Relaxed structures from a DFT study of a free-standing (101) film of 6 cation layers cut from anatase (I41/amd) TiO2; 2×1 cell, bare, doped with 2 La for Ti and 1 O vacancy per 39 Å² cell

They can include metastable forms, forms that only their symmetry keeps from distorting, and reference structures, such as a clean host or a free molecule. Many lattices were held, and may come from another functional. Learned potentials proposed many of the starting structures, and made any amorphous part.

A film (2 La, 47 O and 22 Ti atoms), relaxed in r2SCAN+rVV10:
71
Lattice="7.5494 0 0 1.8873 5.1251 0 0 0 34.5" pbc="T T F"
O 3.789 3.239 6.999
O 7.566 3.239 7
O 3.79 0.228 7.644
O 7.565 0.227 7.646
Ti 3.79 4.84 7.859
Ti 7.564 4.839 7.859
O 1.903 1.677 8.406
O 5.677 1.677 8.403
Ti 3.79 2.061 8.417
Ti 7.564 2.061 8.418
O 3.791 3.905 9.367
O 7.562 3.907 9.368
O 3.792 1.66 10.459
O 7.562 1.66 10.458
Ti 3.788 3.409 11.29
Ti 7.564 3.408 11.293
O 1.902 3.817 11.376
O 5.676 3.815 11.383
O 1.902 0.184 11.928
O 5.677 0.183 11.937
Ti 3.789 0.548 12.031
Ti 7.565 0.55 12.031
O 3.783 2.374 12.84
O 7.57 2.371 12.839
O 3.783 0.189 13.982
O 7.571 0.186 13.982
Ti 3.789 1.993 14.746
Ti 7.566 1.986 14.752
O 1.904 2.372 14.889
O 5.677 2.384 14.862
O 7.566 3.856 15.435
O 3.79 3.857 15.453
Ti 1.9 4.224 15.583
Ti 5.68 4.219 15.576
O 3.818 0.94 16.332
O 7.538 0.944 16.335
O 1.89 3.903 17.496
O 5.691 3.89 17.497
Ti 3.784 0.595 18.212
Ti 7.574 0.593 18.235
O 1.904 0.996 18.326
O 5.678 0.94 18.437
O 3.793 2.436 18.943
O 7.564 2.455 18.954
Ti 1.909 2.806 19.119
Ti 5.675 2.79 19.118
O 2.021 4.666 19.841
O 5.559 4.675 19.839
O 1.891 2.486 20.996
O 5.692 2.527 21.012
Ti 1.9 4.308 21.716
Ti 5.676 4.335 21.669
O 7.561 4.725 21.788
O 3.813 4.583 22.182
O 3.781 1.141 22.366
O 7.583 1.022 22.468
Ti 5.695 1.356 22.697
Ti 1.915 1.465 22.749
O 1.751 3.289 23.348
O 5.844 3.251 23.402
O 5.441 0.569 24.365
O 2.171 0.979 24.556
Ti 7.272 3.732 24.796
La 3.815 3.828 24.781
O 7.541 1.957 25.097
O 5.998 3.816 26.039
O 8.852 3.971 25.957
Ti 1.646 2.087 26.226
O 3.515 2.239 26.474
La 5.985 1.29 26.593
O 0.668 1.411 27.501

A film (2 La, 47 O and 22 Ti atoms), relaxed in r2SCAN+rVV10:
71
Lattice="7.5494 0 0 1.8873 5.1251 0 0 0 35.3" pbc="T T F"
O 3.711 2.985 6.996
O 7.486 2.985 6.993
O 5.598 5.097 7.645
O 9.373 5.098 7.644
Ti 3.712 4.585 7.856
Ti 7.485 4.586 7.852
O 1.823 1.424 8.396
O 5.598 1.424 8.395
Ti 3.71 1.807 8.414
Ti 7.485 1.805 8.411
O 3.711 3.651 9.363
O 7.485 3.652 9.361
O 7.484 1.405 10.449
O 3.71 1.405 10.454
Ti 3.711 3.151 11.29
Ti 7.482 3.156 11.279
O 1.822 3.56 11.373
O 5.597 3.561 11.374
O 3.71 5.054 11.926
O 7.484 5.053 11.925
Ti 3.709 0.296 12.029
Ti 7.485 0.291 12.02
O 3.711 2.117 12.835
O 7.482 2.118 12.829
O 5.596 5.056 13.978
O 9.373 5.057 13.97
Ti 7.478 1.744 14.726
Ti 3.714 1.728 14.755
O 1.821 2.126 14.863
O 5.597 2.122 14.872
O 3.711 3.601 15.448
O 7.481 3.604 15.431
Ti 1.823 3.958 15.563
Ti 5.595 3.975 15.586
O 3.705 0.686 16.331
O 7.486 0.69 16.317
O 1.807 3.637 17.481
O 5.612 3.647 17.504
Ti 7.471 0.372 18.182
Ti 3.718 0.333 18.253
O 1.819 0.732 18.368
O 5.598 0.737 18.376
O 3.708 2.204 18.947
O 7.484 2.19 18.996
Ti 1.83 2.546 19.097
Ti 5.592 2.579 19.148
O 1.823 4.417 19.783
O 5.587 4.435 19.853
O 5.534 2.283 21.027
O 1.888 2.295 21.055
Ti 1.808 4.167 21.605
Ti 5.58 4.058 21.784
O 7.459 4.47 21.854
O 3.722 4.561 21.864
O 7.493 0.881 22.282
O 3.682 0.795 22.739
Ti 5.611 1.149 22.737
Ti 1.815 1.196 22.709
O 5.522 3.003 23.398
O 1.876 3.2 23.39
O 6.039 0.614 24.419
O 1.352 0.611 24.533
Ti 1.948 4.34 24.796
La 5.56 2.764 25.647
O 7.976 3.44 25.765
O 3.084 3.326 25.889
O 6.944 0.86 26.929
La 1.647 1.622 26.858
O 5.952 4.771 27.081
Ti 7.751 4.539 27.288
O 8.453 3.266 28.307

A film (2 La, 47 O and 22 Ti atoms), relaxed in r2SCAN+rVV10:
71
Lattice="7.5494 0 0 1.8873 5.1251 0 0 0 34.2" pbc="T T F"
O 3.753 2.83 7.003
O 7.527 2.83 7.005
O 1.865 4.943 7.652
O 5.64 4.943 7.652
Ti 3.752 4.431 7.861
Ti 7.527 4.431 7.864
O 1.865 1.269 8.406
O 5.64 1.269 8.407
Ti 3.753 1.651 8.423
Ti 7.527 1.652 8.423
O 3.752 3.499 9.37
O 7.528 3.497 9.372
O 3.754 1.253 10.46
O 7.529 1.252 10.463
Ti 3.754 3.002 11.289
Ti 7.53 3.001 11.295
O 1.867 3.409 11.383
O 5.642 3.408 11.383
O 3.754 4.901 11.935
O 7.529 4.901 11.935
Ti 3.754 0.138 12.037
Ti 7.529 0.141 12.036
O 3.755 1.968 12.838
O 7.532 1.965 12.843
O 1.863 4.906 13.987
O 5.643 4.911 13.981
Ti 3.754 1.592 14.738
Ti 7.532 1.586 14.753
O 1.868 1.975 14.879
O 5.644 1.979 14.875
O 3.752 3.457 15.443
O 7.531 3.452 15.455
Ti 1.867 3.82 15.59
Ti 5.642 3.813 15.588
O 3.763 0.549 16.328
O 7.535 0.538 16.337
O 1.87 3.498 17.516
O 5.626 3.504 17.492
Ti 3.752 0.226 18.203
Ti 7.541 0.209 18.233
O 1.873 0.609 18.375
O 5.649 0.597 18.378
O 3.75 2.049 19.02
O 7.537 2.064 18.97
Ti 5.648 2.412 19.138
Ti 1.866 2.436 19.154
O 1.925 4.29 19.843
O 5.654 4.293 19.8
O 5.682 2.16 21.023
O 1.77 2.166 21.102
Ti 1.863 3.999 21.739
Ti 5.667 4.107 21.661
O 7.584 4.578 21.794
O 3.769 4.503 21.884
O 3.785 0.771 22.64
Ti 5.661 1.213 22.783
Ti 1.915 1.157 22.871
O 7.524 0.534 23.055
O 5.864 3.041 23.192
O 1.893 3.005 23.393
O 1.965 0.508 24.652
O 5.483 1.02 24.736
Ti 2.042 4.411 24.924
La 5.59 3.805 25.337
O 3.239 3.284 25.655
O 8.131 3.618 25.69
O 7.586 0.437 26.542
Ti 5.694 0.834 26.565
La 1.949 1.706 26.675
O 3.936 0.35 26.996
O 5.778 2.422 27.197

A film (2 La, 47 O and 22 Ti atoms), relaxed in r2SCAN+rVV10:
71
Lattice="7.5494 0 0 1.8873 5.1251 0 0 0 34.5" pbc="T T F"
O 3.191 3.216 7.006
O 6.963 3.221 7.001
O 6.964 0.207 7.646
O 3.191 0.205 7.657
Ti 3.19 4.816 7.861
Ti 6.964 4.821 7.863
O 1.301 1.658 8.405
O 5.078 1.657 8.407
Ti 3.188 2.04 8.431
Ti 6.965 2.039 8.414
O 3.186 3.889 9.371
O 6.969 3.883 9.37
O 3.192 1.644 10.465
O 6.961 1.635 10.458
Ti 3.192 3.376 11.293
Ti 6.961 3.398 11.289
O 5.078 3.798 11.38
O 8.851 3.791 11.386
O 1.3 0.168 11.929
O 5.078 0.156 11.941
Ti 6.97 0.527 12.013
Ti 3.184 0.521 12.065
O 6.956 2.345 12.836
O 3.204 2.362 12.848
O 3.172 0.171 13.979
O 6.976 0.165 13.991
Ti 6.965 1.996 14.73
Ti 3.193 1.954 14.755
O 5.08 2.339 14.904
O 1.306 2.385 14.854
O 6.968 3.852 15.404
O 3.183 3.821 15.519
Ti 5.075 4.185 15.647
Ti 8.858 4.212 15.553
O 3.151 0.922 16.327
O 7.047 0.939 16.339
O 5.178 3.899 17.496
O 8.682 3.897 17.554
Ti 3.214 0.54 18.218
Ti 6.898 0.593 18.18
O 5.105 1.05 18.324
O 1.326 0.987 18.44
O 3.189 2.546 18.846
Ti 1.434 2.836 19.152
Ti 5.069 2.797 19.42
O 7.01 2.206 19.471
O 5.238 4.665 19.841
O 8.928 4.697 19.909
O 4.641 2.196 20.981
Ti 7.678 0.908 21.081
O 1.522 2.198 21.051
La 3.626 0.336 22.037
O 3.141 4.937 21.955
O 6.327 0.677 22.428
O 6.697 3.466 22.545
La 1.607 3.561 23.07
Ti 6.129 2.152 23.583
O 4.197 2.03 23.864
O 7.924 1.912 24.159
O 5.902 4.699 24.932
O 2.17 4.641 25.142
O 5.987 1.854 25.669
Ti 4.064 1.435 25.789
Ti 7.912 1.415 26.031
O 2.22 1.81 25.977
Ti 5.959 3.852 26.492
O 4.125 3.248 26.745
Ti 2.212 3.776 26.675
O 7.834 3.21 26.817
O 4.189 0.32 27.289
O 0.307 0.254 27.499

A film (2 La, 47 O and 22 Ti atoms), relaxed in r2SCAN+rVV10:
71
Lattice="7.5494 0 0 1.8873 5.1251 0 0 0 34.8" pbc="T T F"
O 3.701 2.751 7.009
O 7.474 2.755 7.014
O 1.812 4.869 7.654
O 5.588 4.87 7.656
Ti 3.7 4.354 7.858
Ti 7.475 4.356 7.873
O 1.811 1.193 8.417
O 5.588 1.192 8.419
Ti 3.699 1.574 8.437
Ti 7.475 1.577 8.43
O 3.7 3.431 9.372
O 7.476 3.421 9.382
O 3.703 1.187 10.469
O 7.468 1.177 10.477
Ti 3.697 2.925 11.282
Ti 7.475 2.934 11.308
O 1.811 3.338 11.389
O 5.587 3.338 11.394
O 3.695 4.835 11.935
Ti 7.479 0.073 12.041
O 7.476 4.824 11.959
Ti 3.694 0.055 12.074
O 3.697 1.913 12.847
O 7.485 1.887 12.857
O 1.825 4.831 14.021
O 5.563 4.853 13.98
Ti 3.697 1.534 14.723
Ti 7.482 1.527 14.766
O 1.816 1.918 14.905
O 5.591 1.917 14.878
O 7.486 3.39 15.446
O 3.687 3.381 15.529
Ti 1.811 3.773 15.612
Ti 5.59 3.724 15.653
O 3.737 0.488 16.306
O 7.491 0.481 16.373
O 5.657 3.467 17.494
O 1.671 3.468 17.629
Ti 3.712 0.224 18.152
Ti 7.443 0.137 18.263
O 1.811 0.633 18.35
O 5.633 0.679 18.384
O 3.707 2.096 18.966
Ti 1.888 2.408 19.29
Ti 5.559 2.44 19.387
O 7.496 1.806 19.57
O 5.741 4.298 19.717
O 1.892 4.27 20.002
O 2.053 1.582 21.033
O 5.268 2.237 21.174
Ti 0.28 0.646 21.347
La 5.562 4.761 21.911
O 3.218 4.724 22.416
O 8.11 5.112 22.39
O 7.507 2.165 22.456
Ti 5.762 1.662 23.143
La 2.046 2.872 23.088
O 3.963 1.466 23.328
O 5.692 3.488 23.998
O 6.244 1.234 25.003
O 1.831 1.69 25.336
Ti 5.832 3.317 25.803
O 3.674 3.727 25.903
O 7.745 3.646 26.05
Ti 1.971 0.46 26.591
Ti 5.838 0.519 26.554
Ti 1.993 3.219 26.606
O 5.757 5.096 26.555
O 1.973 5.1 27.172
O 5.546 2.141 27.257
O 2.111 1.902 27.791

A film (2 La, 47 O and 22 Ti atoms), relaxed in r2SCAN+rVV10:
71
Lattice="7.5494 0 0 1.8873 5.1251 0 0 0 34.8" pbc="T T F"
O 3.994 3 6.991
O 7.769 2.993 6.997
O 2.106 5.108 7.647
O 5.881 5.108 7.64
Ti 3.992 4.599 7.861
Ti 7.768 4.593 7.855
O 2.107 1.433 8.399
O 5.881 1.435 8.399
Ti 3.995 1.82 8.401
Ti 7.767 1.816 8.419
O 3.992 3.657 9.365
O 7.768 3.662 9.364
O 3.993 1.41 10.444
O 7.772 1.413 10.457
Ti 7.77 3.144 11.284
Ti 3.993 3.169 11.3
O 2.106 3.563 11.381
O 5.883 3.562 11.372
O 3.995 5.053 11.927
O 7.769 5.064 11.918
Ti 4.001 0.311 11.981
Ti 0.213 0.288 12.054
O 3.985 2.109 12.834
O 7.771 2.123 12.842
O 5.894 5.045 13.952
O 2.103 5.054 13.98
Ti 7.768 1.699 14.739
Ti 3.986 1.732 14.766
O 2.101 2.098 14.888
O 5.88 2.1 14.863
O 3.994 3.585 15.402
O 7.766 3.592 15.456
Ti 5.891 3.979 15.471
Ti 2.102 3.924 15.652
O 3.957 0.638 16.336
O 7.766 0.672 16.344
O 5.835 3.554 17.435
O 2.176 3.611 17.508
Ti 0.209 0.291 18.207
Ti 3.979 0.301 18.283
O 5.855 0.666 18.3
O 2.094 0.68 18.439
Ti 5.894 2.593 18.929
O 7.712 2.125 19.068
O 4.047 2.038 19.226
Ti 2.092 2.45 19.373
O 5.837 4.253 19.82
O 1.943 4.374 19.842
O 2.064 2.216 21.099
Ti 9.093 4.249 21.645
O 6.366 0.714 21.915
O 7.502 3.455 22.121
La 5.844 5.12 22.14
O 3.196 4.647 22.595
O 3.56 1.824 23.393
La 7.607 1.78 23.623
Ti 3.526 3.418 24.021
O 5.43 3.689 24.254
O 1.673 3.558 24.475
O 5.812 1.224 25.287
O 1.566 1.148 25.438
O 3.617 3.399 26.081
Ti 5.564 3.095 26.177
O 7.401 3.404 26.297
Ti 1.706 3.062 26.363
Ti 5.558 0.336 26.797
Ti 1.747 0.304 26.953
O 5.522 4.891 26.982
O 9.299 4.831 27.204
O 5.401 1.907 27.631
O 1.827 1.867 27.809

A film (2 La, 47 O and 22 Ti atoms), relaxed in r2SCAN+rVV10:
71
Lattice="7.5494 0 0 1.8873 5.1251 0 0 0 34.8" pbc="T T F"
O 3.738 2.708 6.982
O 7.51 2.711 6.981
O 1.849 4.824 7.626
O 5.625 4.823 7.631
Ti 3.736 4.309 7.837
Ti 7.511 4.312 7.843
O 1.849 1.149 8.385
O 5.625 1.148 8.387
Ti 3.736 1.531 8.405
Ti 7.512 1.532 8.396
O 3.734 3.381 9.347
O 7.514 3.375 9.35
O 3.739 1.137 10.442
O 7.511 1.13 10.439
Ti 3.738 2.878 11.267
Ti 7.512 2.888 11.276
O 1.85 3.289 11.362
O 5.625 3.293 11.359
O 3.736 4.786 11.911
O 7.514 4.778 11.919
Ti 3.735 0.017 12.03
Ti 7.516 0.028 11.999
O 7.507 1.84 12.819
O 3.742 1.856 12.822
O 1.861 4.783 13.972
O 5.621 4.793 13.957
Ti 3.732 1.469 14.722
Ti 7.524 1.487 14.735
O 1.853 1.885 14.839
O 5.625 1.857 14.865
O 7.523 3.345 15.427
O 3.73 3.328 15.484
Ti 1.855 3.737 15.55
Ti 5.623 3.685 15.591
O 3.689 0.426 16.296
O 7.556 0.434 16.312
O 5.696 3.393 17.468
O 1.777 3.42 17.579
Ti 3.735 0.059 18.164
Ti 7.49 0.079 18.226
O 5.627 0.553 18.247
O 1.851 0.558 18.346
O 3.722 1.982 19.021
Ti 1.909 2.375 19.22
Ti 5.581 2.278 19.28
O 7.542 1.828 19.363
O 5.627 4.122 19.791
O 1.804 4.337 19.965
O 5.567 1.474 20.903
O 1.906 1.751 21.013
Ti 7.65 0.844 21.248
La 5.578 4.993 21.912
O 3.146 4.908 22.284
O 7.345 2.44 22.375
O 6.284 0.082 22.812
La 1.964 3.113 23.036
O 4.033 1.848 23.092
Ti 5.838 1.798 23.298
O 5.69 3.781 24.073
O 6.163 1.582 25.16
O 1.809 2.004 25.351
Ti 5.774 3.621 25.864
O 3.647 4.049 25.955
O 7.681 3.956 26.165
O 3.816 0.291 26.647
Ti 1.926 0.78 26.633
Ti 1.94 3.542 26.63
Ti 5.764 0.837 26.722
O 7.599 0.29 27.231
O 5.487 2.454 27.391
O 2.051 2.234 27.819

A film (2 La, 47 O and 22 Ti atoms), relaxed in r2SCAN+rVV10:
71
Lattice="7.5494 0 0 1.8873 5.1251 0 0 0 34.8" pbc="T T F"
O 4.073 4.488 6.995
O 7.879 4.448 7.099
O 4.073 1.417 7.675
O 7.859 1.428 7.741
Ti 2.165 0.934 7.918
Ti 5.978 0.897 7.956
Ti 4.092 3.246 8.339
O 2.198 2.879 8.431
O 5.969 2.907 8.393
Ti 7.852 3.265 8.543
O 4.021 5.062 9.413
O 5.972 0.009 9.485
O 4.135 2.742 10.353
O 7.849 2.804 10.51
Ti 3.984 4.631 11.296
O 5.943 4.915 11.333
Ti 7.836 4.37 11.406
O 2.155 4.957 11.515
Ti 4.122 1.661 11.764
O 2.243 1.242 12.14
O 5.85 1.227 12.444
Ti 7.804 1.608 12.606
O 4.001 3.334 12.748
O 7.741 3.457 13.007
O 0.414 0.945 14.21
Ti 3.67 3.526 14.576
O 2.037 3.472 15.221
La 5.956 0.048 15.257
O 4.718 4.766 15.294
O 4.432 2.208 15.577
O 7.104 3.075 16.126
La 1.722 1.534 16.581
Ti 5.522 3.472 16.729
O 7.239 0.403 17.21
O 3.915 0.082 17.405
O 1.858 3.083 18.402
O 5.297 2.96 18.465
Ti 9.295 4.907 18.926
O 1.737 0.288 18.968
Ti 5.549 4.921 19.273
O 5.554 0.085 19.441
O 7.418 1.681 19.865
O 3.613 1.53 20.034
Ti 5.57 1.95 20.105
Ti 1.743 2.099 20.059
O 1.836 3.83 20.791
O 5.473 3.782 20.809
O 1.696 1.627 21.944
O 5.568 1.63 21.983
Ti 1.766 3.478 22.709
Ti 5.52 3.462 22.786
O 7.417 3.841 22.833
O 3.645 3.815 22.879
O 3.641 0.204 23.405
O 7.418 0.179 23.438
Ti 1.75 0.625 23.512
Ti 5.536 0.582 23.528
O 1.755 2.348 24.328
O 5.539 2.356 24.348
O 1.766 0.108 25.433
O 5.519 0.108 25.439
Ti 1.76 1.961 26.366
Ti 5.531 1.962 26.387
O 3.646 2.344 26.392
O 7.42 2.343 26.394
Ti 3.645 4.31 26.946
Ti 7.421 4.302 26.952
O 1.758 3.793 27.15
O 5.534 3.788 27.167
O 1.757 0.788 27.795
O 5.535 0.781 27.805

A film (2 La, 47 O and 22 Ti atoms), relaxed in r2SCAN+rVV10:
71
Lattice="7.5494 0 0 1.8873 5.1251 0 0 0 34.9" pbc="T T F"
O 1.876 2.67 7.006
O 5.656 2.675 6.999
O 7.539 4.788 7.645
O 3.765 4.786 7.652
Ti 1.88 4.271 7.864
Ti 5.648 4.276 7.855
O 3.765 1.112 8.397
O 7.54 1.111 8.416
Ti 1.878 1.499 8.432
Ti 5.654 1.489 8.412
O 1.878 3.342 9.371
O 5.649 3.341 9.367
O 1.897 1.102 10.47
O 5.635 1.084 10.45
Ti 1.88 2.828 11.309
Ti 5.647 2.869 11.274
O 3.768 3.257 11.393
O 7.535 3.252 11.374
O 1.874 4.754 11.908
O 5.658 4.732 11.984
Ti 7.554 5.113 12.006
Ti 3.757 5.113 12.07
O 5.661 1.79 12.806
O 1.854 1.829 12.86
O 3.688 4.765 13.971
O 7.643 4.777 14.054
Ti 5.651 1.457 14.679
Ti 1.863 1.383 14.799
O 3.745 1.798 14.807
O 7.548 1.867 14.887
O 5.675 3.371 15.189
Ti 3.778 3.604 15.61
Ti 7.513 3.665 15.636
O 1.86 3.264 15.686
O 1.849 0.313 16.353
O 5.617 0.558 16.462
O 4.24 3.006 17.299
O 7.075 3.04 17.469
Ti 5.715 1.725 17.938
La 3.812 5.019 18.597
O 6.989 0.712 18.915
O 4.295 0.765 19.081
O 2.519 3.137 19.531
La 7.666 3.892 19.562
O 5.333 3.041 19.656
Ti 3.807 2.199 20.285
O 2.434 0.755 20.927
O 4.062 3.232 21.982
O 8.022 3.447 22.073
Ti 2.36 0.015 22.529
O 4.297 0.333 22.712
O 0.4 0.384 22.762
Ti 7.987 5.026 23.116
O 2.331 1.752 23.527
O 6.112 1.859 23.494
Ti 8.019 2.191 23.5
Ti 4.214 2.295 23.623
O 4.249 3.929 24.423
O 8 3.972 24.539
O 4.251 1.614 25.482
O 7.968 1.678 25.476
Ti 4.24 3.487 26.426
O 2.341 3.848 26.487
O 6.12 3.837 26.534
Ti 7.998 3.461 26.555
Ti 0.453 0.68 26.951
Ti 4.229 0.709 27.009
O 2.34 0.194 27.17
O 6.12 0.185 27.244
O 8.025 2.239 27.901
O 4.215 2.293 27.86

A film (2 La, 47 O and 22 Ti atoms), relaxed in r2SCAN+rVV10:
71
Lattice="7.5494 0 0 1.8873 5.1251 0 0 0 34.7" pbc="T T F"
O 3.728 2.443 6.984
O 7.507 2.44 6.99
O 1.844 4.559 7.634
O 5.616 4.554 7.63
Ti 3.728 4.045 7.849
Ti 7.505 4.041 7.841
O 1.845 0.877 8.396
O 5.616 0.883 8.391
Ti 3.731 1.265 8.395
Ti 7.504 1.261 8.417
O 3.722 3.101 9.354
O 7.509 3.12 9.355
O 7.506 0.867 10.443
O 3.732 0.856 10.45
Ti 3.742 2.637 11.289
Ti 7.496 2.604 11.269
O 5.619 3.048 11.345
O 1.84 3.018 11.382
O 3.738 4.519 11.935
O 7.496 4.51 11.962
Ti 1.833 4.861 12.049
Ti 5.624 4.916 12.003
O 3.782 1.585 12.817
O 7.441 1.583 12.816
O 1.885 4.523 13.961
O 5.577 4.549 14.073
Ti 7.501 1.151 14.69
O 1.837 1.662 14.716
Ti 3.713 1.189 14.759
O 5.62 1.682 14.86
O 7.484 3.073 15.595
Ti 1.791 3.389 15.744
Ti 5.665 3.511 15.699
O 3.757 2.99 15.822
O 7.492 0.095 16.317
O 3.689 0.353 16.459
O 1.851 2.459 17.313
O 5.602 2.954 17.527
Ti 3.805 2.085 17.76
La 7.43 1.128 18.387
O 4.926 1.023 18.825
O 3.465 3.652 18.915
O 2.385 1.321 19.481
O 7.814 3.186 19.468
La 5.667 4.328 19.53
Ti 2.003 3.026 19.939
O 7.535 0.045 20.588
O 2.068 3.023 21.818
O 5.611 3.308 21.903
Ti 1.921 4.946 22.323
O 5.582 0.201 22.543
O 1.93 0.139 22.627
Ti 5.628 4.854 23.003
O 7.537 1.637 23.162
Ti 5.651 2.014 23.284
O 3.778 1.654 23.408
Ti 1.85 2.081 23.441
O 1.808 3.726 24.239
O 5.687 3.751 24.381
O 1.855 1.406 25.285
O 5.701 1.454 25.278
Ti 1.88 3.272 26.236
O 3.763 3.618 26.312
Ti 5.645 3.244 26.374
O 7.536 3.627 26.354
Ti 1.874 0.492 26.814
Ti 5.663 0.465 26.757
O 1.881 5.099 26.997
O 5.648 5.101 27.028
O 5.64 2.015 27.716
O 1.88 2.07 27.666

A film (2 La, 47 O and 22 Ti atoms), relaxed in r2SCAN+rVV10:
71
Lattice="7.5494 0 0 1.8873 5.1251 0 0 0 34.6" pbc="T T F"
O 3.658 2.99 6.99
O 7.408 2.926 7.092
O 5.539 5.025 7.702
O 9.296 5.024 7.749
Ti 3.627 4.538 7.956
Ti 7.426 4.506 7.959
Ti 3.65 1.756 8.326
O 1.753 1.374 8.37
O 5.534 1.379 8.437
Ti 7.417 1.738 8.512
O 3.591 3.55 9.43
O 7.453 3.569 9.474
O 3.599 1.255 10.3
O 7.483 1.244 10.562
O 5.521 3.343 11.286
Ti 7.431 2.896 11.377
Ti 3.646 2.985 11.419
O 1.754 3.372 11.574
Ti 3.655 0.144 11.666
O 3.728 4.808 12.145
O 7.348 4.837 12.159
Ti 7.364 0.069 12.354
O 3.722 1.686 12.752
O 7.184 1.991 12.98
O 1.849 4.952 14.111
O 1.741 1.868 14.828
Ti 7.487 1.746 14.878
La 3.686 0.508 15.053
O 5.777 1.225 15.635
O 7.045 3.403 15.628
O 4.385 3.786 15.713
La 2.031 3.729 16.21
Ti 5.44 2.721 16.77
O 7.974 1.195 16.963
O 3.693 1.8 17.084
O 5.751 4.226 18.098
O 1.875 4.22 18.397
O 5.775 1.574 18.558
Ti 7.72 0.957 18.716
Ti 3.841 0.974 18.862
O 2.029 1.281 19.143
O 7.651 2.711 19.73
O 3.92 2.754 19.766
Ti 5.844 3.25 19.834
Ti 2.02 3.177 19.963
O 5.939 5.026 20.489
O 1.979 5 20.66
O 5.799 2.858 21.736
O 1.989 2.833 21.806
Ti 2.038 4.717 22.509
Ti 5.806 4.667 22.561
O 3.935 5.045 22.617
O 7.685 5.052 22.684
O 3.918 1.414 23.201
O 7.693 1.408 23.246
Ti 5.801 1.814 23.303
Ti 2.037 1.824 23.37
O 5.799 3.586 24.119
O 2.058 3.55 24.172
O 5.788 1.344 25.232
O 2.051 1.295 25.252
Ti 2.042 3.184 26.169
Ti 5.811 3.173 26.193
O 3.931 3.551 26.225
O 7.696 3.564 26.18
Ti 5.809 0.393 26.736
Ti 2.04 0.399 26.78
O 2.033 5.004 26.955
O 5.818 5.007 26.977
O 2.024 2.002 27.61
O 5.83 1.995 27.602
